First-principles data

At the PBE level, Cu2InGaSe4 (I-4) (+1.5% biaxial strain in the (100) plane) shows a theoretical band gap of 0.00 eV.